| compound | space group | case | method | result |
|---|---|---|---|---|
| Sc$_{6}$As$_{2}$Te$_{3}$Se | C2/m | neutral Sc vacancy (VSc) (next to 1 As, 2 Se and 3 Te), 36 atoms/cell | DFT (r2SCAN) | electronic DOS in a window of about ±0.4 eV centered on the Fermi energy 0.462 states/eV per atom |
| LaFeSi3 | I4mm | - | hybrid DFT (HSE06) | electronic DOS in a window of about ±0.4 eV centered on the Fermi energy 0.336 states/eV per atom |
| TiNb$_{3}$Co$_{8}$ | P3m1 | - | DFT (PBEsol) | electronic DOS in a window of about ±0.4 eV centered on the Fermi energy 1.441 states/eV per atom; spin polarization P close to the Fermi level -7.07 %; largest single-site spin moment (m$_{max}$) 0.668 μB |
| BaSr$_{2}$Zn | C2/m | In substitutional on Zn (InZn), 1/8 substitution | DFT (PBEsol) | electronic DOS in a window of about ±0.4 eV centered on the Fermi energy 1.000 states/eV per atom |
| WPt$_{6}$Cu | P4/mmm | Ag substitutional on Cu (AgCu), 1/4 substitution | DFT (PBEsol) | electronic DOS in a window of about ±0.4 eV centered on the Fermi energy 0.716 states/eV per atom |
| V8Co | I4/mmm | - | DFT (PBEsol) | electronic DOS in a window of about ±0.4 eV centered on the Fermi energy 1.166 states/eV per atom |
| RhCoZnGa | F$\bar{4}$3m | neutral Rh antisite on the Co site (RhCo), 32 atoms/cell | SOGGA11 | electronic DOS in a window of about ±0.4 eV centered on the Fermi energy 0.682 states/eV per atom |
| Ba$_{2}$AuCu | Pmc2$_{1}$ | neutral Ba vacancy (VBa) (next to 4 Au and 3 Cu), 32 atoms/cell | DFT (PBEsol) | electronic DOS in a window of about ±0.4 eV centered on the Fermi energy 0.654 states/eV per atom |